DFT results

crystal  space group  system  method  remark  result
KNaLiRhH₆  F4̄3m, cubic  -  mBEEF  -  volume 10.9 Å³ per atom
LaY₂Al₉  C2/m, monoclinic  point defect V_Al (q = 0) (site 1 of 3), 36-atom simulation cell  DFT (r2SCAN)  -  mean outward shift of the defect site's first shell of neighbours -0.097 Å; largest shift of a host atom 0.109 Å
(001)-oriented scheelite-type ScVO₄ surface  I4₁/a, tetragonal  10.6-Å-thick slab  r²SCAN+D3(BJ)-ATM  -  electron affinity 5.34 eV
Fe₃PtNi₂  P4/mmm, tetragonal  -  hybrid DFT (HSE06)  doubtful: it includes the strain energy of another functional's geometry  energy of formation -0.28 eV per atom
(001)-oriented Y₂LuScO₆ surface  P2₁/c, monoclinic  8.6-Å-thick slab  hybrid DFT (HSE06)  -  calculated smallest direct gap 4.304 eV
(001)-oriented Ti₅O₂ surface  C2/c, monoclinic  5.4-Å-thick slab  hybrid DFT (HSE06)  -  calculated band gap 0.00 eV
Cs₂GeBr₆  Fm3̄m, cubic  -  hybrid DFT (HSE06)  -  energy of formation -1.28 eV per atom
(112̄0)-oriented Sr₂YSbO₆ surface  R3̄, rhombohedral  5.9-Å-thick slab  hybrid DFT (HSE06)  -  surface energy 1.13 J/m²
TiSi₃O₈  P3, trigonal  point defect S_O (site 3 of 4), 1/24 substitution  hybrid DFT (HSE06)  doubtful: it includes the strain energy of another functional's geometry  substitution energy 3.44 eV
(101̄0)-oriented Sc₆PtTe₂ surface  P6̄2m, hexagonal  13.4-Å-thick slab  DFT (r2SCAN)  -  mean distance to the nearest neighbour 2.813 Å; distance between the film's outermost nuclei 11.34 Å; shortest distance between two atoms 2.605 Å
MgLiCuSiSTe3  P1  -  PET-OMAD-S+D3(BJ) (machine-learned potential)  -  transverse speed of sound in a polycrystal 1.867 km/s; elastic Debye temperature 215.2 K
CaHgI2  R-3m  (11-20) surface, 15.4 Å film  HSEsol  -  calculated smallest direct gap 3.950 eV
WPt₁₂Al₃  P4/mmm, tetragonal  -  TM  -  density of states within about 0.4 eV of the Fermi level 0.517 states/eV per atom
Rh₄PtGa₅  P4/mmm, tetragonal  point defect V_Pt (q = 0), 40-atom simulation cell, with respect to the elemental phases  DFT (PBEsol)  -  defect formation energy 0.94 eV
CoNi4Cu3  P3m1  -  EAM (force field)  -  bulk modulus 141 GPa
In2Al  C2/c  Ge substituting for Al, 1 in 8  DFT (PBEsol)  doubtful  substitution energy 0.12 eV